Calculated properties

HSE gives substitutional Be on the Ga site adjacent to substitutional In on the Ga site in β-gallia [C2/m, No. 12] (charge +1, spin 1, on the Ga site with 4 O at a mean 1.84 Å and the Ga site with 6 O at a mean 2.00 Å, about C1 symmetry, nucleus: Be with 4 O at 1.60 to 1.76 Å, part of the defect, 1.76 Å from the atom with the most spin) a principal ⁹Be hyperfine value (smallest in size) of 2.18 MHz, a principal ⁹Be hyperfine value (middle in size) of 2.70 MHz and a principal ⁹Be hyperfine value (largest in size) of 4.34 MHz.